DFT results

When a Mg dopant on an In site in orthorhombic InGa2N3 [No. 36] (sublattice concentration 1/4) is calculated with PET-OMat-S (machine-learned potential), the substitution energy is -0.7 eV.

We ran GLLB-SC on a freestanding sheet of trigonal MoSeTe [No. 164] (2-layer) and found that its directionally averaged hole effective mass (harmonic mean) is 0.730 m0.

When a sheet of HfTe3 is calculated with DFT (PBEsol), the unit-cell parameter a is 3.804 angstrom, the length of lattice vector b is 5.860 angstrom and the distance between the outermost atomic planes is 6.721 angstrom.

We ran r2SCAN meta-GGA on Ti3CN2 [I4/mmm] and found that its unit-cell parameter a is 3.014 angstrom, its lattice constant c is 12.85 angstrom, its volumetric mass density is 5.225 g/cc, its nearest-neighbor distance averaged over all atoms is 2.121 angstrom and its closest atom–atom distance is 2.111 angstrom.

We ran PBE0@PBE on zinc-blende cadmium(II) telluride [No. 216] and found that its theoretical smallest valence-to-conduction band gap at the same k-point is 1.915 eV. Experimentally, CdTe (F-43m) has a band gap of 1.45 eV (cubic).

We ran DFT (PBEsol) on neutral antisite Hg on the Mg sublattice in trigonal Hg2MgTe3 [No. 156] (24-atom simulation cell, with respect to the elemental phases) and found that its E_f is 1.4 eV.

When a freestanding sheet of monoclinic In4Te2SeS [No. 6] (1 monolayer) is calculated with MACE-MPA-0+D3(BJ) (machine-learned potential), the cleaving energy is 0.3 J/m^2.

We ran DFT (PBE) on tetragonal GaAl2SbAs2(100) [No. 119] (6.3 Å thick film) (remark: doubtful: the gap is so narrow that the bands may be crossed or inverted) and found that its theoretical band gap is 0.1 eV.

We ran DFT-LDA on B substituting for C in 2H-SiC [P63mc] (under +1.5% of biaxial strain in the (0001) plane, 1 in 18) (remark: doubtful) and found that its substitution energy is 2.0 eV.

We ran PET-MAD-S 1.6 (machine-learned potential) on trigonal PtZnSn2(11-20) [No. 164] (4.4 Å thick film) and found that its surface formation energy is 0.8 J/m^2.

We ran DFT (PBEsol) on monoclinic CSi4(010) [No. 12] (3.5 Å thick film) and found that its nearest-neighbor distance averaged over all atoms is 1.922 angstrom, its geometric slab thickness excluding atomic radii is 2.763 angstrom and its closest atom–atom distance is 1.428 angstrom.

We ran HSE06 hybrid DFT on the (010) surface of La3SiI5 [P-1] (8.7 Å film) and found that its E_vac − E_CBM is 3.2 eV.

We ran DFT (PBE) on the (111) face of cubic Cu2O (red copper oxide) [No. 224] (5.0 Å thick film) and found that its surface formation energy is 0.7 J/m^2.

We ran DFT (PBEsol) on trigonal Al2AsSb [No. 156] and found that its theoretical smallest valence-to-conduction band gap at the same k-point is 0.276 eV.

We ran DFT (PBEsol) on tetragonal RbAu4In2(101) [No. 140] (6.0 Å thick film) and found that its electron work function is 3.5 eV.

When FeSi-type manganese silicide(001) (9.1 Å thick film) is calculated with DFT (PBE), the surface formation energy is 2.0 J/m^2.